With HSE06, we obtain for the lutetium tantalum oxide Lu3TaO7 [C2221] a calculated band gap of 5.0 eV.
With r2SCANh, we obtain for the calcium mercury tin oxide Ca24HgSn3O32 [Pm-3m] a calculated band gap of 2.0 eV.
Calculations on the indium aluminum selenide InAlSe2 [C2/c] with HSE06 yield a calculated band gap of 1.9 eV.
Calculations on the barium magnesium iridium fluoride Ba7MgIr8F48 [P1] with HSE06 yield a calculated band gap of 1.9 eV.
With HSE06, we obtain for RbBa2YTe4 [Cmmm] a calculated band gap of 2.1 eV.
With r²SCAN, we obtain for ScMo(PO4)3 [R-3] a calculated band gap of 2.0 eV.
Calculations on Dy15Mg2I16Cl31 [P1] with HSE06 (remark: 4f levels left out) yield a calculated band gap of 2.6 eV.
Calculations on Mn3Ta7O20 [Cmmm] with r²SCAN yield a calculated band gap of 0.0 eV.
Calculations on TlBaBiWO6 [R3] with DD-r2SCANH with spin-orbit coupling yield a calculated band gap of 3.3 eV.
Calculations on RbZn2VMoO8 [C2/c] with HSE06 yield a calculated band gap of 4.2 eV.
Calculations on LiHgZn3InS6 [P1] with HSE06 yield a calculated band gap of 2.6 eV.
Calculations on KIr4GaAl2Ge [P4/nmm] with HSE06 yield a calculated band gap of 0.0 eV.
With HSE06, we obtain for Y2GeO5 [C2/c] a calculated band gap of 5.8 eV.
Calculations on PbTi16Ge7O48 [P222] with HSE06 yield a calculated band gap of 4.2 eV.
Calculations on the magnesium mercury oxide MgHgO2 [R-3m] with DD-r2SCANH with spin-orbit coupling yield a calculated band gap of 3.7 eV.
With r²SCAN, we obtain for Nb12Sb7Te21 [R3m] a calculated band gap of 0.0 eV.